Simulation summary

Nb4CrSi3 (I4/mcm)
functional: r²SCAN
number of electrons in occupied 4d states per Nb atom: 4.4
EF-referenced center of mass of the occupied Nb 4d partial DOS: -2.54 eV
number of electrons in occupied 3d states per Cr atom: 5.0
EF-referenced center of mass of the occupied Cr 3d partial DOS: -2.37 eV
number of electrons in occupied 3p states per Si atom: 2.9
EF-referenced center of mass of the occupied Si 3p partial DOS: -3.75 eV

double perovskite LiLa2RuO6
functional: r²SCAN
number of electrons in occupied 2p states per O atom: 4.8
normalized first moment of the occupied O 2p projected density of states about the VBM: -2.63 eV

C16H12Cl4CuN2O5 (P-1)
functional: r2SCAN+rVV10
number of electrons in occupied 2p states per N atom: 3.6
normalized first moment of the occupied N 2p projected density of states about the VBM: -5.20 eV
number of electrons in occupied 1s states per H atom: 0.6
normalized first moment of the occupied H 1s projected density of states about the VBM: -6.25 eV
number of electrons in occupied 3d states per Cu atom: 9.2
normalized first moment of the occupied Cu 3d projected density of states about the VBM: -1.93 eV

Pb3Yb4O12 (P-1)
functional: r²SCAN
number of electrons in occupied 6s states per Pb atom: 0.9
normalized first moment of the occupied Pb 6s projected density of states about the VBM: -7.26 eV
number of electrons in occupied 6p states per Pb atom: 0.9
normalized first moment of the occupied Pb 6p projected density of states about the VBM: -3.76 eV
number of electrons in occupied 5d states per Yb atom: 1.1
normalized first moment of the occupied Yb 5d projected density of states about the VBM: -3.05 eV